First-principles data

Calculations on Ce2ThO6 (No. 139) with HSE yield a computed band gap of 3.47 eV. With GW (G0W0 from r²SCAN), we obtain for zinc metaarsenite (No. 14) a computed band gap of 5.78 eV. Calculations on RaNpO3 (No. 74) with HSE yield a computed band gap of 3.64 eV. With GW (G0W0 from r²SCAN), we obtain for elpasolite Na2LiAlH6 a computed band gap of 5.45 eV. Calculations on MgHgZn2S4 (No. 121) with HSE yield a computed band gap of 2.68 eV. Calculations on SrAgIn3 (No. 63) with r²SCAN yield a computed band gap of 0.00 eV. With HSE, we obtain for PtSbTe (No. 31) a computed band gap of 0.00 eV. With HSE, we obtain for Ca2PdO3 (No. 71) a computed band gap of 2.00 eV. With r²SCAN, we obtain for Cs2Li2CdF6 (No. 12) a computed band gap of 5.94 eV. Calculations on NaPbCrCl6 (No. 163) with HSE yield a computed band gap of 3.25 eV. With HSE, we obtain for SrLaAuSn (F-43m) a computed band gap of 0.00 eV. Calculations on FeIr4Zn2Ge (P4/mmm) with HSE yield a computed band gap of 0.00 eV. With HSE, we obtain for Ba2PtO3 (No. 71) a computed band gap of 1.68 eV. Calculations on CuAuGa2Te4 (No. 121) with r²SCAN+rVV10 yield a computed band gap of 0.00 eV. Calculations on Ba2SrNpO6 (No. 14) with HSE yield a computed band gap of 4.37 eV. With HSE, we obtain for Cs2SrVCl6 (No. 225) a computed band gap of 4.31 eV. Calculations on ordered Hf0.5Zr0.5C (No. 166) with HSE yield a computed band gap of 0.00 eV. Calculations on Hg2ReF6 (No. 162) with r²SCAN+rVV10 yield a computed band gap of 0.00 eV. With r²SCAN, we obtain for ScInSeS (R3m) a computed band gap of 0.59 eV. With r²SCAN, we obtain for SnP4O12 (No. 15) a computed band gap of 4.56 eV. Calculations on NbNi14Sb (No. 123) with r²SCAN yield a computed band gap of 0.00 eV. With HSE, we obtain for RbScPuBr6 (No. 163) a computed band gap of 0.80 eV. With HSE, we obtain for LiAgUTe3 (Cmcm) a computed band gap of 1.17 eV. With HSE, we obtain for Cs2NiTe2 (No. 71) a computed band gap of 1.60 eV. With HSE, we obtain for LiAc2FeO6 (No. 225) a computed band gap of 2.57 eV. With HSE, we obtain for C8H7Co2O6P (No. 9) a computed band gap of 3.77 eV. With HSE, we obtain for CrSbSe4 (No. 12) a computed band gap of 0.00 eV. With r²SCAN+rVV10, we obtain for K2HgHCl5 (No. 36) a computed band gap of 3.15 eV. Calculations on CoZr3S6 (No. 148) with r²SCAN yield a computed band gap of 0.00 eV. With HSE, we obtain for ordered K0.375Na0.625Cl (No. 166) a computed band gap of 6.45 eV. With r²SCAN, we obtain for MnTiN2 (Pnma) a computed band gap of 0.00 eV. Calculations on Ba2Ag2USe5 (C2/m) with HSE yield a computed band gap of 1.85 eV.